compound, space group, system, functional, remark, surface energy [J/m²]
(112) Ga2BaB2O7 surface, Cmcm, -, DFT-r2SCAN, -, 1.0
CuInTe2, I-42d, (102) surface, DFT-r2SCAN, -, 0.4
(011) ZrFeSbO6 surface, P21/c, -, DFT-r2SCAN, -, 1.4
(100) ZrGd2O5 surface, C2/c, -, DFT-r2SCAN, -, 1.1
(013) Cu4Ca3Si4 surface, Immm, -, DFT-r2SCAN, -, 1.2
(123) In5Ag6Ca3 surface, Immm, -, DFT-r2SCAN, -, 0.8
(010) HgAgTlSe3 surface, Cm, -, r2SCAN+rVV10, -, 0.4
(10-13) Sr3BO3P surface, P63/mmc, -, DFT-r2SCAN, may be polar, 0.9
Nb5Si3, I4/mcm, (111) surface, DFT-r2SCAN, -, 2.4
(101) Ag3Mg5 surface, I4/mcm, -, DFT-r2SCAN, -, 0.9
(011) FeSc2Pa surface, Pnma, -, DFT-r2SCAN, -, 1.5
(100) ordered Mg0.25Cd0.75S surface, Pmn21, -, r2SCAN+rVV10, -, 0.6
(103) BiCdSrH surface, P4/nmm, -, r2SCAN+rVV10, may be polar, 0.7
(21-31) hexagonal tantalum disilicide surface, -, -, DFT-r2SCAN, -, 2.3
(001) CoFeMn6 surface, P4/mmm, -, DFT-r2SCAN, -, 1.9
AgZnGaS3, Cm, (001) surface, r2SCAN+rVV10, -, 0.7
Cd2P2O7 (cadmium pyrophosphate), P-1, (021) surface, r2SCAN+rVV10, perhaps lowered by a distortion, 0.7
(40-1) B-type dysprosia surface, -, -, r2SCAN+rVV10, -, 1.5
SrCa(O2)2, C2, (10-1) surface, DFT-r2SCAN, -, 0.5
(110) ordered CdTe0.25Se0.75 surface, P-43m, -, r2SCAN+rVV10, -, 0.4
(113) Ga16Pd3Y4 surface, P4/mmm, -, DFT-PBEsol, -, 1.1
(101) stannite-type ZnAg2GeS4 surface, -, -, r2SCAN+rVV10, -, 0.6
(100) ordered CuIn0.5Al0.5S2 surface, I-4, -, DFT-r2SCAN, -, 1.1
ZnTi4N3, Cmcm, (190) surface, DFT-r2SCAN, -, 1.6